Task: estimate the HSE06@PBE result for trigonal HfSSe [P3m1, No. 156] (+2% biaxial strain in the (0001) plane).
Answer: calculated band gap 1.59 eV

Q: What does r²SCAN+rVV10 give for monoclinic Co$_{3}$RuSi$_{8}$ [C2/m, No. 12]?
A: The N(E) within ~0.4 eV of E$_{F}$ is 0.375 states/eV per atom.

Q: What does MACE-MPA-0 (machine-learned potential) give for CaGe2 [I4/mmm]?
A: The Voigt–Reuss–Hill shear modulus is 13.22 GPa, the Young's modulus (Voigt–Reuss–Hill average) is 36.62 GPa, the total energy with respect to the R$\bar{3}$m structure is 152.2 meV per atom, the Poisson's ratio (Hill) is 0.385, the longitudinal sound velocity v$_{l}$ (polycrystalline) is 3.927 km/s and the transverse wave speed c$_{T}$ in a polycrystalline solid is 1.697 km/s.

Q: What does PBE give for tetragonal Ag$_{6}$InSn [P4/mmm, No. 123]?
A: The lattice parameter along the a axis is 4.289 angstrom, the c is 8.356 angstrom, the mass density is 9.513 g cm⁻³ and the mean nearest-neighbor separation is 2.989 angstrom.

Q: What does PET-OMat-S (machine-learned potential) give for Ag2CuSn [P3m1]?
A: The lowest Γ-point phonon frequency excluding acoustic modes (imaginary reported as negative) is 44.80 cm-1.

Task: estimate the PBE result for AlSn [P63/mmc] (on the lattice of GaSn).
Answer: lowest Γ-point phonon frequency excluding acoustic modes (imaginary reported as negative) 87.01 cm-1

Task: estimate the PBE+D3 result for tetragonal Ba$_{2}$O$_{6}$PbSn [P4/mmm, No. 123] (remark: doubtful).
Answer: Voigt–Reuss–Hill shear modulus 77.85 GPa, Young's modulus (Voigt–Reuss–Hill average) 192.7 GPa, elastic stiffness coefficient c$_{11}$ 246.0 GPa, elastic stiffness coefficient c$_{12}$ 61.84 GPa, elastic stiffness coefficient c$_{13}$ 60.89 GPa and elastic stiffness coefficient c$_{33}$ 243.3 GPa

Q: What does LDA give for B2 W$_{0.5}$Mo$_{0.5}$ [Pm$\bar{3}$m, No. 221]?
A: The V/N is 15.3 Å³ per atom.